CHC adsorbed on Ru(0001) precovered with 3.9 N per nm², 1.02 nm² cell
functional: rev-vdW-DF2
remark: the layer rearranges into a higher form than its reference, and a lower one may exist; the search may have missed a lower arrangement of the layer
nearest-neighbour C_ads–Ru_surf distance: 1.98 angstrom
C–C bond length in the adsorbate: 1.38 angstrom
adsorbate C–H bond length: 1.09 angstrom